Simulation summary

trigonal HfTi3Al2C2 in P3m1, Nb-on-Ti substitution (Nb_Ti) (site 3 of 3), 1 in 12 by PBEsol → density of states within about 0.4 eV of the Fermi energy 0.378 states/eV per atom
CV2 in P-3m1, Cd substituting for V, 1 in 18 by mBEEF → density of states within about 0.4 eV of the Fermi energy 0.525 states/eV per atom